## rhombohedral Bi in R-3m, (0001) surface
r2SCAN+D4 results
electron work function: 4.05 eV
experimental value: Bi (R-3m): work function = 4.4 eV (average over several experimental determinations)

## Sc3AsS2 in Immm, neutral Sc vacancy
r2SCAN+rVV10 results
vacancy-induced change in total magnetic moment: 0.00 μ_B

## Sc3UN4 in Cmmm
r2SCAN results
Wulff-averaged surface energy: 1.263 J/m²
flatness of the equilibrium crystal habit: 1.01
elongation of the equilibrium crystal shape: 1.06
nanoparticle formation energy (size 5 nm): -1.824 eV/atom

## Bi2Ga4O9 in Pbam
r2SCAN results
formation energy per atom: -1.84 eV/atom

## monoclinic indium orthotantalate
HSE06 results
calculated min. direct gap: 5.49 eV

## K2NaGaAs2 in Ibam
r2SCAN+rVV10 results
formation energy per atom: -0.65 eV/atom

## FeSc3O6 in R-3
r2SCAN results
formation energy per atom: -3.30 eV/atom

## scheelite-type potassium tetraoxoruthenate(VII)
r2SCAN results
formation energy per atom: -1.23 eV/atom

## Li3MnCr2O6 in P-1, element: O, face: (1 -2 0)
r2SCAN+U results
formation energy of a surface O vacancy: 4.58 eV

## Li4OBr2 in I4/mmm
r2SCAN+D4 results
modulus of rigidity (G): 25 GPa
Young's modulus E: 61 GPa

## CdZn2Te3 in Cc, V(Zn)^× defect
r2SCAN+rVV10 results
vacancy-induced change in total magnetic moment: 0.00 μ_B

## Zr5CN4(10-17) surface in R-3m
r2SCAN results
surface energy per unit area: 1.88 J/m²

## MnPt11Ge24 in P2/m
PBEsol results
bulk modulus B0: 130 GPa

## Fe5Pt6Al in Cmmm
r2SCAN results
atomic volume: 14.0 Å³/atom

## Bi4Sb3Te in Pm
r2SCAN+rVV10 results
atomic volume: 32.8 Å³/atom

## Mg2CdZn2Se5 in Imm2
r2SCAN results
atomic volume: 25.2 Å³/atom

## Ba4Nb14O23(310) surface in Cmmm
r2SCAN results
surface energy per unit area: 1.10 J/m²

## Cs2YbCl4 in I4/mmm
r2SCAN+rVV10 results
magnetization M: 0.00 μB/atom

## Zn3Mo2O9 in P21/m
HSE06 results
calculated bandgap energy: 4.44 eV

## scandium metaphosphate (ScP3O9) in Cc
r2SCAN results
separation between the STH level and the top of the valence band: 2.67 eV
hole self-trapping energy: 1.08 eV

## Ag2CdGaSe4 in Pmn21
r2SCAN+rVV10 results
formation energy per atom: -0.40 eV/atom

## Ba3Sm2WO9 in Immm
r2SCAN results
formation energy per atom: -3.15 eV/atom

## Cs3Zn2F7 in I4/mmm
r2SCAN+U, scaled to measurement results
r²SCAN+U emission energy Eem of Mn²⁺: 2.12 eV

## Eu3InN in Pm-3m, (110) surface
r2SCAN results
electron work function: 2.28 eV